DFT results

KTl2UBr6 (R3, #146) was studied in r²SCAN+U shifted to the HSE06 gap, where its RI (long-wavelength limit) equals 1.85, its electronic dielectric constant equals 3.42, its n at 589 nm equals 1.91, its Δn(λ → ∞) equals 0.022, its optical anisotropy Δn (589 nm) equals 0.024 and its Abbe value equals 16.
Within r²SCAN+U shifted to the HSE06 gap, FeIn3Ti2O10 (P21, #4) is found to have a RI (long-wavelength limit) of 2.20, an electronic dielectric constant of 4.82, a n at 589 nm of 2.28, a Δn(λ → ∞) of 0.134, an optical anisotropy Δn (589 nm) of 0.142 and an Abbe value of 20.
Tl2ReF7 (C2/c, #15) was studied in r²SCAN shifted to the HSE06 gap, where its RI (long-wavelength limit) equals 1.76, its electronic dielectric constant equals 3.11, its n at 589 nm equals 1.79, its Δn(λ → ∞) equals 0.049, its optical anisotropy Δn (589 nm) equals 0.054 and its Abbe value equals 38.
Within r²SCAN shifted to the HSE06 gap, Ba6W2ON6 (R-3) is found to have a RI (long-wavelength limit) of 2.42, an electronic dielectric constant of 5.84, a n at 589 nm of 2.28, a Δn(λ → ∞) of 0.235, an optical anisotropy Δn (589 nm) of 0.395 and a threshold energy for direct absorption of 1 per micrometer of 1.78 eV.
SrPtGeO6 (P-31c, #163) was studied in r²SCAN shifted to the HSE06 gap, where its RI (long-wavelength limit) equals 4.04, its electronic dielectric constant equals 16.3, its n at 589 nm equals 1.50, its Δn(λ → ∞) equals 1.982, its optical anisotropy Δn (589 nm) equals 0.050 and its threshold energy for direct absorption of 1 per micrometer equals 0.45 eV.
MgMoN2 (P63/mmc) was studied in r²SCAN shifted to the HSE06 gap, where its RI (long-wavelength limit) equals 3.23, its electronic dielectric constant equals 10.4, its n at 589 nm equals 3.61, its Δn(λ → ∞) equals 0.772, its optical anisotropy Δn (589 nm) equals 1.138 and its threshold energy for direct absorption of 1 per micrometer equals 2.39 eV.
zirconium germanate (I41/amd, #141) was studied in r²SCAN shifted to the HSE06 gap, where its RI (long-wavelength limit) equals 1.95, its electronic dielectric constant equals 3.80, its n at 589 nm equals 1.98, its Δn(λ → ∞) equals 0.079, its optical anisotropy Δn (589 nm) equals 0.081 and its Abbe value equals 45.
La3O3Cl (R-3) was studied in r²SCAN shifted to the HSE06 gap, where its RI (long-wavelength limit) equals 2.70, its electronic dielectric constant equals 7.30, its n at 589 nm equals 2.10, its Δn(λ → ∞) equals 0.063, its optical anisotropy Δn (589 nm) equals 0.575 and its threshold energy for direct absorption of 1 per micrometer equals 1.17 eV.
Cs2TaI2Cl4 (I4/mmm, #139) was studied in r²SCAN+rVV10 shifted to the HSE06 gap, where its RI (long-wavelength limit) equals 1.99, its electronic dielectric constant equals 3.95, its n at 589 nm equals 1.84, its Δn(λ → ∞) equals 0.137, its optical anisotropy Δn (589 nm) equals 0.067 and its threshold energy for direct absorption of 1 per micrometer equals 1.51 eV.
Mg6MnFeO8 (P4/mmm, #123) was studied in r²SCAN+U shifted to the HSE06 gap, where its RI (long-wavelength limit) equals 1.84, its electronic dielectric constant equals 3.38, its n at 589 nm equals 1.87, its Δn(λ → ∞) equals 0.009, its optical anisotropy Δn (589 nm) equals 0.012 and its Abbe value equals 36.
Within r²SCAN shifted to the HSE06 gap + SOC, BiCuOS (P4/nmm) is found to have a RI (long-wavelength limit) of 3.33, an electronic dielectric constant of 11.1, a n at 589 nm of 3.91, a Δn(λ → ∞) of 0.150, an optical anisotropy Δn (589 nm) of 0.007 and a threshold energy for direct absorption of 1 per micrometer of 1.19 eV.
CaCo(AsO4)(OH) (P212121) was studied in r²SCAN+U shifted to the HSE06 gap, where its RI (long-wavelength limit) equals 1.80, its electronic dielectric constant equals 3.23, its n at 589 nm equals 1.82, its Δn(λ → ∞) equals 0.027, its optical anisotropy Δn (589 nm) equals 0.030 and its Abbe value equals 45. In the lab, it shows a refractive index of 1.777 (cobaltaustinite, at 589 nm, least principal value).
Na3Tl(NO3)4 (R32, #155) was studied in r²SCAN shifted to the HSE06 gap, where its RI (long-wavelength limit) equals 1.64, its electronic dielectric constant equals 2.70, its n at 589 nm equals 1.67, its Δn(λ → ∞) equals 0.293, its optical anisotropy Δn (589 nm) equals 0.321 and its Abbe value equals 28.
Within r²SCAN+rVV10 shifted to the HSE06 gap, SrAs (Immm, #71) is found to have a RI (long-wavelength limit) of 2.62, an electronic dielectric constant of 6.89, a n at 589 nm of 2.93, a Δn(λ → ∞) of 0.344, an optical anisotropy Δn (589 nm) of 0.563 and a threshold energy for direct absorption of 1 per micrometer of 1.31 eV.
RbTb2CuS4 (Cmcm) was studied in r²SCAN shifted to the HSE06 gap, where its RI (long-wavelength limit) equals 2.36, its electronic dielectric constant equals 5.57, its n at 589 nm equals 2.53, its Δn(λ → ∞) equals 0.129, its optical anisotropy Δn (589 nm) equals 0.147 and its threshold energy for direct absorption of 1 per micrometer equals 2.50 eV.
Within r²SCAN shifted to the HSE06 gap, LiTlTiF6 (P312, #149) is found to have a RI (long-wavelength limit) of 1.61, an electronic dielectric constant of 2.60, a n at 589 nm of 1.64, a Δn(λ → ∞) of 0.017, an optical anisotropy Δn (589 nm) of 0.020 and an Abbe value of 34.